Compound & Symmetry & Case & Method & Remark & Result \\
\hline
TiCu3 & Pm-3m & - & PBEsol & - & enthalpy of formation 0.13 eV atom⁻¹ \\
Au7AgCoSn3 & Imm2 & - & HSE06 & doubtful & total magnetic moment per atom 0.15 μB per atom \\
Ti2PtAl3 & P63/mmc & (0001) plane strained biaxially by +3% & LDA & doubtful & total magnetic moment per atom 0.00 μB per atom \\
LuMoO4 & C2/c & - & PET-OMat-S (machine-learned potential) & - & min. optical phonon freq. at Γ (imag. as negative) 100.1 cm-1 \\
BiTeCl & - & sheet & r2SCAN & doubtful & ionisation energy 6.17 eV \\
ordered Sn0.5Ge0.0625Si0.4375 & P-4 & - & mBEEF & - & computed band gap E_g 0.47 eV \\
ScInGaAlAs4 & Pm & under 1 GPa & PET-OMAD-S (machine-learned potential) & - & cell volume per atom 24.9 Å^3/atom \\
Cs2Cu2HfTe4 & C222 & - & r2SCAN & - & cell volume per atom 34.3 Å^3/atom \\
magnesium hexaboride & Pm-3m & - & PBEsol & doubtful: the cell is unstable against strain in DFT & C11 434.3 GPa; C12 10.46 GPa; C44 -19.54 GPa \\
MgCd3Se3Te & P3m1 & - & PBEsol & - & volumetric mass density 5.168 g/cm3; mean distance to the closest neighbouring atom 2.636 Å; a-axis lattice constant 4.361 Å; unit-cell edge length c 14.16 Å; avg. NN distance at the Cd site (4 neighbors) 2.690 Å \\
Ta3CoPd2Ge3 & Amm2 & - & TPSS & - & DOS within ~0.2 eV of E_F 0.727 states/eV per atom \\
AuIn2AsS2 & I-4m2 & - & PET-MAD-S 1.6+D3(BJ) (machine-learned potential) & without LO-TO splitting & ω_max(Γ) 294 cm-1 \\
PtZrSnSe6 & P-31m & - & r²SCAN+rVV10 & - & volumetric mass density 6.528 g/cm3; mean distance to the closest neighbouring atom 2.621 Å; a-axis lattice constant 6.537 Å; unit-cell edge length c 12.08 Å \\
PbMgYTaO6 & F-43m & - & SevenNet-l3i5 (machine-learned potential) & without LO-TO splitting & ω_max(Γ) 820 cm-1 \\
In2B2N3As & Imm2 & - & r²SCAN+rVV10 & - & enthalpy of formation 0.01 eV atom⁻¹ \\
CsNa2TaSe3O & Cm & under 1 GPa & r2SCAN & - & computed minimum direct energy gap 3.019 eV \\